DFT results

Task: estimate the ωB97M-V/SMD//B3LYP-D4 with no outer waters result for [CdCl(OH)(H2O)3](aq) (distorted trigonal bipyramidal, singlet).
Answer: intrinsic atomic orbital charge on Cd 1.51 e, intrinsic atomic orbital charge on the Cl ligand -0.81 e, intrinsic atomic orbital charge on the hydroxide ligand -0.83 e, mean intrinsic atomic orbital charge per water ligand 0.04 e and intrinsic atomic orbital charge on the most positive H 0.428 e